Q: What does HSE06 give for Rb2PdSSe (space group No. 12) (C2/m order with 50% unlike pairs)?
A: The ΔE_f is -1.02 eV atom⁻¹.

Task: estimate the HSE12s result for TaW6Co (space group No. 123) (on the lattice of TaW6Mo).
Answer: calculated electronic band gap 0.00 eV

Q: What does r2SCAN give for Zn2CdPb4STe6 (space group Cm)?
A: The mean Pb-site bond distance (CN = 4) is 3.127 angstrom.

Task: estimate the PBEsol result for ZnLa2PbO6 (space group No. 148).
Answer: median energy of optical excitations 6.741 eV

Q: What does PBEsol give for Ca3YNP2 (space group Immm) (+1.5% uniaxial strain along [001])?
A: The calculated electronic band gap is 0.47 eV.

Q: What does PBEsol give for ZrVS2 (space group No. 51) (on the lattice of ZrTiS2)?
A: The net spin moment is 0.13 Bohr magnetons per atom.

Q: What does PET-OMat-S (machine-learned potential) give for MnFe2In3 (space group P4/mmm) (remark: not the ground state)?
A: The lowest q = 0 optical phonon frequency ν_opt (minus sign if imaginary) is 65.64 cm-1.

Task: estimate the PBEsol result for Sr4N2HCl (space group No. 166).
Answer: V/N 20.9 A^3/atom